Calculated properties

Task: estimate the DFT-r2SCAN result for Sb diffusion in bulk fcc Rh (remark: this method missed its lab check).
Answer: Q_d, including any defect formation 3.36 eV

Q: What does RPBE give for diffusion of Sc along the (10-11)[1-210] symmetric tilt GB in hcp Ru (remark: the same calculation in r2SCAN missed its lab check)?
A: The Arrhenius activation energy for diffusion along [1-210], including any point-defect formation term is 3.39 eV, the Arrhenius activation energy for diffusion along [10-1-2], including any point-defect formation term is 4.18 eV, the activation energy in the easiest direction minus the bulk value is -1.07 eV and the lowest grain-boundary diffusion activation energy relative to bulk, including the segregation energy is -1.53 eV.

Task: estimate the DFT-PBEsol result for intergranular diffusion of H along the Σ9 (114)[1-10] symmetric tilt boundary in fcc Ir (remark: the same calculation in r2SCAN missed its lab check).
Answer: Arrhenius activation energy for diffusion along [1-10], including any point-defect formation term 0.14 eV, Arrhenius activation energy for diffusion along [22-1], including any point-defect formation term 1.17 eV, activation energy in the easiest direction minus the bulk value -0.29 eV and lowest grain-boundary diffusion activation energy relative to bulk, including the segregation energy -1.06 eV